DFT results

When InP (F-43m) with Ge on 6.25% of the In sites (1.2×10²¹ cm⁻³) (periodic array of neutral dopants, at the undoped r2SCAN+rVV10 lattice, no spin-orbit coupling) is calculated with HSE06 on r2SCAN geometries (remark: not checked against measurements; unreliable, as the coarse k-mesh may polarize the carriers falsely; its carriers are neither clearly free nor bound), the valence-band-edge spin splitting ΔEv (minority − majority) is 0.020 eV.
We ran B3LYP-D4/C-PCM on the first intermediate along the water-hydrolysis pathway of the Si-O bond of Si(OH)2F-OSi(OH)3 (SiO2 cluster) in aqueous solution (1 further explicit water, in pure water, associative path; at this point: adduct) and found that its Si-O bond distance (bond to the leaving group) is 1.641 angstrom.